CsCl-type LiPd, r2SCAN structure | LAK | average Fermi velocity 11.4 ×10⁵ m/s
Nb4N3 (No. 139) | PBEsol on r²SCAN geometries | ΔHf -1.17 eV atom⁻¹
gaseous Be(OtBu)2 | PBE0-D3(BJ) | molecular dipole 1.30 D | energy of the highest-lying occupied molecular orbital -7.62 eV | calculated E_LUMO − E_HOMO 7.27 eV | ZPVE 666.1 kJ mol⁻¹ | standard entropy S° at 298 K 503 J/(mol K) | harmonic wavenumber of the most intense infrared absorption 1552 cm-1
α-cristobalite SiO2(101) slab with a surface concentration of 4.9 F atoms per nm², ligand transfer F* + Ga(CH3)3 → CH3* + GaF(CH3)2, which hands CH3 to a top Si atom (originally bonded to 3 O and 1 F), 1.63 nm² cell | transition-state theory on HSE06-D3(BJ)//r²SCAN+rVV10 (remark: r2SCAN+rVV10 missed its lab check on barriers) | common logarithm of the reaction frequency per free site in s⁻¹ at 150 °C, gas supplied at 1 Torr -9.0 | common logarithm of the reaction frequency per free site in s⁻¹ at 250 °C, gas supplied at 1 Torr -7.4 | common logarithm of the reaction frequency per free site in s⁻¹ at 350 °C, gas supplied at 1 Torr -6.3 | log10 k_ads→TS (s⁻¹) at 150 °C, adsorbed state as reactant -1.5 | log10 k_ads→TS (s⁻¹) at 250 °C, adsorbed state as reactant 0.9 | log10 k_ads→TS (s⁻¹) at 350 °C, adsorbed state as reactant 2.5
O vacancy with added N near the amorphous Al2O3/amorphous InGaZn4O7 interface, 6.4 Å into the amorphous InGaZn4O7 from interface 1 | DFT-HSE06 (remark: one site in one model; a metastable level; the glass itself may hold the carrier; includes a wider rearrangement of the stack; this method missed its lab check) | Et − Ev (+1/0), a-InGaZn4O7 2.04 eV
the gas-phase reaction Si(OMe)3(iPr-amd) → Si(OMe)3 + iPr-amd, iPr-amd: N,N'-diisopropylacetamidinato | a collision-limit estimate on r²SCAN-D4//PBE0-D3(BJ) (remark: not checked against measurements) | common logarithm of an upper bound on the high-pressure-limit rate constant in s⁻¹ at 200 °C -21.0 | common logarithm of an upper bound on the high-pressure-limit rate constant in s⁻¹ at 300 °C -13.5 | common logarithm of an upper bound on the high-pressure-limit rate constant in s⁻¹ at 400 °C -8.3
amorphous HfO2 surface with an OH density of 6.7 nm⁻², HfI4 adsorbed on a full inhibitor layer of butanethiol (bound by BuSH + OH* → C4H9S* + H2O; 3.3 per nm²), 1.19 nm² cell | transition-state theory on HSE06-D3(BJ)//r²SCAN+rVV10 (remark: not checked against measurements; one patch of a glass that a learned potential made; with estimated vibrations) | Arrhenius activation energy for molecular desorption (250 °C) 1.70 eV | log10 k_des (k_des in s⁻¹) for desorption of the intact molecule at 150 °C -1.3 | log10 k_des (k_des in s⁻¹) for desorption of the intact molecule at 250 °C 2.5 | log10 k_des (k_des in s⁻¹) for desorption of the intact molecule at 350 °C 5.2
Al0.67Sc0.33N (wurtzite), La content 16.7% of cation sites, (0001) film at -1% biaxial strain, one quasi-random Al24Sc16La8N48 cell | HSE06 on r²SCAN+rVV10 geometries (remark: this method missed its lab check) | calculated band gap (counting any defect levels) 3.28 eV
gas-phase reaction AlH3(NMe3) + H2O → AlH2(OH)(NMe3) + H2 | r²SCAN-D4//PBE0-D3(BJ) (remark: not checked against measurements) | enthalpy of reaction at 298 K -126.4 kJ mol⁻¹
IrF adsorbed on Ir(211) precovered with 3.7 N per nm², 1.09 nm² cell | rev-vdW-DF2 (remark: this method missed its lab check on clean surfaces) | formation energy relative to Ir(s), HF(g) and H2(g) 0.04 eV | adsorption energy penalty vs. the clean surface (positive = weaker binding) 0.28 eV
wurtzite AlN (P63mc) | PBEsol (partly with r²SCAN force constants) + 3- and 4-phonon and isotope scattering (remark: not checked against measurements) | average phonon scattering rate at 2 THz and 300 K 3.7 ns⁻¹ | average phonon scattering rate at 3 THz and 300 K 7.8 ns⁻¹ | average phonon scattering rate at 4 THz and 300 K 15 ns⁻¹ | average phonon scattering rate at 6 THz and 300 K 36 ns⁻¹ | average phonon scattering rate at 8 THz and 300 K 70 ns⁻¹ | average phonon scattering rate at 12 THz and 300 K 180 ns⁻¹
surface reaction cyclo[CH2CH2CHCHCH](ads) → CpH(ads) + H(ads) on Al/Sc-terminated Al3Sc(111) | harmonic transition-state theory on r²SCAN+rVV10//rev-vdW-DF2 (remark: the same calculation in rev-vdW-DF2 missed its lab check on barriers) | 200 °C forward rate constant, log10(k/s⁻¹) 9.8 | 300 °C forward rate constant, log10(k/s⁻¹) 10.3 | 400 °C forward rate constant, log10(k/s⁻¹) 10.6 | log10 of the reverse rate constant in s⁻¹ at 300 °C, per site at unit coverages 7.6
Zn and Ti co-doped wurtzite Al0.67Sc0.33N (4.17% and 4.17% of cation sites, respectively), stress-free, one quasi-random Al28Sc16Ti2Zn2N48 cell | DFT (LDA) (remark: the same calculation in r2SCAN+rVV10 missed its lab check) | ε∞,⊥ 5.64 | extraordinary component of the high-frequency dielectric tensor, E ∥ c 6.06
reaction H2O* + O* → 2 OH* on Al-terminated γ-TiAl(110) | harmonic transition-state theory on r²SCAN+rVV10//rev-vdW-DF2 (remark: the same calculation in rev-vdW-DF2 missed its lab check on barriers; the slab's lower magnetic state isn't used) | 200 °C forward rate constant per site at unit coverages, log10(k/s⁻¹) 11.1 | 300 °C forward rate constant per site at unit coverages, log10(k/s⁻¹) 11.2 | 400 °C forward rate constant per site at unit coverages, log10(k/s⁻¹) 11.4 | log10 of the reverse rate constant in s⁻¹ at 300 °C, per site at unit coverages 13.1
an isolated pair of neutral Br and In atoms, lowest electronic state found, head-on collision, by centre-of-mass energy | scalar-relativistic PBE0 (remark: not checked against measurements) | distance of closest approach r0 at E = 1000 eV 0.667 Å | distance of closest approach r0 at E = 3000 eV 0.4716 Å
low-density amorphous InGaZnO4 (5.24 g/cm³), Ga atom (bonded to 5 O at 1.87 to 2.22 Å), defect-free, quenched sample 6 | LAK on r²SCAN geometries (remark: such values missed their lab check; a learned potential made the glass) | gallium-71 quadrupolar coupling C_Q -21.4 MHz
TiCl2(O2CH) + Cl⁻ channel of DEA to gaseous TiCl3(O2CH) | PBE0-D3(BJ)//ωB97X-D3(BJ) (remark: not checked against measurements) | thermochemical threshold at 0 K -0.32 eV
AlN (wurtzite), In content 16.7% of cation sites, (0001) film at +1% biaxial strain, one quasi-random Al40In8N48 cell, single domain | r²SCAN+rVV10 (remark: not checked against measurements) | elastic stiffness coefficient c11 (Voigt notation) 349 GPa | elastic stiffness coefficient c12 (Voigt notation) 122 GPa | elastic stiffness coefficient c13 (Voigt notation) 104 GPa | elastic stiffness coefficient c33 (Voigt notation) 336 GPa | elastic stiffness coefficient c44 (Voigt notation) 107 GPa
wz-Al0.75Sc0.25N with Hf and compensating vacancies on 6.25% and 2.08% of the cation lattice sites, respectively, (0001) film at -2% biaxial strain, one quasi-random Al32Sc12Hf3N48 cell | HSE06 on r²SCAN+rVV10 geometries (remark: this method missed its lab check) | calculated band gap (counting any defect levels) 3.61 eV
rutile TiO2 with 2 Er for Ti and 1 O vacancy in 8 formula units, lowest arrangement found, stress-free, space group Imm2, the ideal rutile cell's axes a ≤ b, single domain at 0 K and fixed strain | DFT-PBEsol (remark: the same calculation in r2SCAN+rVV10 missed its lab check; undoped rutile TiO2 comes out much too soft) | mean static relative permittivity 34.9 | static εr (E ∥ a) 30.9 | static dielectric tensor component εbb 30.9 | static permittivity parallel to the c axis 42.8
a-InZnO (In:Zn = 1:5), 12 non-hydroxyl O atoms (those within 4 Å of the defect) at interstitial H (charge -1; as a hydroxyl; nearest metals Zn at 2.3 Å, Zn at 2.3 Å, In at 2.5 Å, Zn at 2.6 Å and Zn at 2.6 Å) | DFT-r2SCAN (remark: not checked against measurements; a learned potential made the glass; it may ionize in a larger cell; metals trap two of the electrons, and in HSE06 such forms are almost never as stable as charge +1; includes a lasting rearrangement of the glass; without the cell's charged background, about 0.2 eV higher per unit of positive charge) | mean initial-state chemical shift in O 1s binding energy with respect to the same sites in the defect-free host -0.04 eV
a single Ru adatom at a B step (with a triangular microfacet) of Pt(111) | r²SCAN+rVV10 (remark: this method missed its lab check on barriers; the slab's magnetism may be an artefact) | diffusion barrier for hops on the terrace above the step 0.217 eV | migration barrier along the step bottom, by hopping 0.685 eV | activation energy for hopping down over the step edge, starting at the upper edge 0.663 eV | saddle-point energy for hopping down the step relative to the terrace-diffusion saddle point 0.459 eV | step-descent barrier by exchange, from the upper step edge 0.310 eV | Schwoebel barrier for exchange at the step edge (descent saddle less terrace saddle) 0.106 eV
ZnF2 (bulk) (P42/mnm), etch reaction ZnF2(s) + C2H6(g) → ZnF(C2H5)(g) + HF(g) | ωB97M-V//r²SCAN+rVV10 (remark: only r2SCAN+rVV10 has a lab check's verdict) | total reaction energy per atom removed 3.43 eV
bare ruthenium(0001), tetrakis(tert-butoxo)hafnium adsorbed on a full inhibitor layer of bis(dimethylamino)dimethylsilane (bound by SiMe2(NMe2)2 → SiC6H17N2* + ½ H2; 1.9 per nm²), less one molecule per cell,, 1.57 nm² cell | transition-state theory on optB88-vdW//r²SCAN+rVV10 (remark: not checked against measurements; with estimated vibrations) | Arrhenius activation energy for molecular desorption (250 °C) 1.59 eV | log10 k_des (k_des in s⁻¹) for desorption of the intact molecule at 150 °C 1.9 | log10 k_des (k_des in s⁻¹) for desorption of the intact molecule at 250 °C 5.5 | log10 k_des (k_des in s⁻¹) for desorption of the intact molecule at 350 °C 8.0